First-principles data

Q: What does r2SCAN give for WSm6O12 [#148] (remark: 4f levels left out)?
A: The energy above hull is 0.0 meV/atom, the density is 7.70 g/cm³ and the formation energy with spin-orbit coupling is -3.512 eV/atom.
In experiments on WSm6O12 (phase not stated), the formation enthalpy is -6508.6 kJ/mol.

Q: What does r2SCAN give for IrNi5Ge2 [#55]?
A: The electrons per atom (filled shells, Ni 3d) is 8.8, the band centre from the Fermi level (filled shells, Ni 3d) is -2.06 eV, the electrons per atom (filled shells, Ir 5d) is 8.1, the band centre from the Fermi level (filled shells, Ir 5d) is -3.41 eV, the electrons per atom (filled shells, Ge 4s) is 1.5 and the band centre from the Fermi level (filled shells, Ge 4s) is -9.84 eV.

Q: What does r2SCAN+rVV10 give for C14H8S4 [#13]?
A: The electrons per atom (filled shells, C 2p) is 3.1, the electrons per atom (filled shells, H 1s) is 0.7, the band centre from the valence band top (filled shells, H 1s) is -6.69 eV, the electrons per atom (filled shells, S 3p) is 4.0 and the band centre from the valence band top (filled shells, S 3p) is -4.15 eV.

Q: What does r2SCAN give for Ir2Fe [#63]?
A: The log moment slope with log volume is 0.87 and the hydrostatic bulk modulus is 281 GPa.

Task: estimate the r2SCAN result for NiCuS2 [#31].
Answer: states at the Fermi level 0.37 per eV per atom

Q: What does r2SCAN+U give for MoNb9O25 [#5]?
A: The hydrostatic bulk modulus is 161 GPa.

Task: estimate the r2SCAN result for La3Sc4Ga4 [Immm].
Answer: log moment slope with log volume 1.78 and hydrostatic bulk modulus 56.8 GPa

Q: What does r2SCAN give for Ga2Pd8Mg [#12]?
A: The mean Bader charge (Mg) is 1.61 e, the mean Bader charge (Pd) is -0.38 e and the mean Bader charge (Ga) is 0.71 e.

Q: What does r2SCAN give for InRhCoHf [#216]?
A: The reflectance (450 nm) is 42 %, the reflectance (550 nm) is 47 %, the reflectance (633 nm) is 45 % and the reflectance (650 nm) is 45 %.

Task: estimate the r2SCAN result for MnAu3 [I4/mmm].
Answer: states at the Fermi level 0.26 per eV per atom

Q: What does r2SCAN give for KAg2F4 [C2/c]?
A: The volume is 16.3 Å³ per atom.

Task: estimate the r2SCAN result for CuAg2Zn [P4mm].
Answer: formation energy 0.00 eV per atom

Q: What does r2SCAN give for Zr3Cu4Ge6 [I4/mmm]?
A: The states at the Fermi level per eV per atom of its element (Zr 4d) is 0.46, the states at the Fermi level per eV per atom of its element (Cu 3d) is 0.073, the states at the Fermi level per eV per atom of its element (Ge 4s) is 0.017 and the states at the Fermi level per eV per atom of its element (Ge 4p) is 0.18.

Q: What does r2SCAN give for Bi3Ni18AsS16 [I4/mmm]?
A: The electrons per atom (filled shells, Bi 6s) is 1.9, the band centre from the Fermi level (filled shells, Bi 6s) is -11.24 eV, the electrons per atom (filled shells, Bi 6p) is 2.8, the band centre from the Fermi level (filled shells, Bi 6p) is -4.15 eV, the electrons per atom (filled shells, Ni 3d) is 8.8 and the band centre from the Fermi level (filled shells, Ni 3d) is -2.36 eV.

Q: What does r2SCAN+rVV10 give for TaTi2Te6 [#12]?
A: The field gradient Vzz (Ti) is -3.27 ×10²¹ V/m², the field gradient's asymmetry (Ti) is 0.11, the quadrupole coupling size (Ti) is 19.5 MHz, the highest NQR line (Ti) is 4.18 MHz, the field gradient Vzz (Ta) is -17.7 ×10²¹ V/m² and the field gradient's asymmetry (Ta) is 0.30.

Task: estimate the r2SCAN result for YHS [P-6m2].
Answer: mean electron effective mass 0.32 electron masses

Q: What does r2SCAN give for AlCa2Si2 [#127]?
A: The field gradient Vzz (Ca) is 1.12 ×10²¹ V/m², the field gradient's asymmetry (Ca) is 0.02, the quadrupole coupling size (Ca) is 1.11 MHz, the highest NQR line (Ca) is 0.237 MHz, the field gradient Vzz (Al) is -0.65 ×10²¹ V/m² and the field gradient's asymmetry (Al) is 0.00.

Task: estimate the r2SCAN result for In8Hg [#139].
Answer: states at the Fermi level per eV per atom of its element (Hg 5d) 0.020, states at the Fermi level per eV per atom of its element (In 5s) 0.13 and states at the Fermi level per eV per atom of its element (In 5p) 0.31

Task: estimate the r2SCAN result for Ga2NiMgLa [#44].
Answer: colour CIELAB (L*) 77, colour CIELAB (a*) 1, colour CIELAB (b*) -1 and colour CIELAB (C*) 1

Q: What does HSE06 give for Bi5Sb7 [Cm]?
A: The calculated band gap is 0.00 eV.

Task: estimate the r2SCAN result for Hf2MnCu [P4/mmm].
Answer: plasma frequency 4.37 eV, rms Fermi velocity 4.23 ×10⁵ m/s, resistivity times mean free path 11.8 ×10⁻¹⁶ Ω m², lowest plasma frequency 3.13 eV, highest plasma frequency 4.87 eV and resistivity times mean free path along best axis 9.55 ×10⁻¹⁶ Ω m²

Task: estimate the HSE06 result for AgScTe2 [R3m].
Answer: calculated least direct gap 1.81 eV, calculated band gap with spin-orbit coupling 0.62 eV and calculated least direct gap with spin-orbit coupling 1.49 eV

Q: What does HSE06 give for ordered Rb1.5K0.5AuAs [#6]?
A: The calculated least direct gap is 1.55 eV, the calculated band gap with spin-orbit coupling is 1.47 eV and the calculated least direct gap with spin-orbit coupling is 1.47 eV.

Q: What does r2SCAN give for Np2CeLiSe4 [#10]?
A: The site moments (Ce) is 1.15 μB.